First-principles data

When a Hg-for-Tl substitution (Hg_Tl) in thallium tantalum sulfide (Tl3TaS4) (space group I-43m) (1 out of 12) is calculated with DFT (PBEsol), the substitution energy is 1.42 eV.
When the (1 1 0) surface plane of intermetallic MgScRhPd (space group F-43m) (d_slab = 6.7 Å) is calculated with BLYP, the work function is 3.27 eV.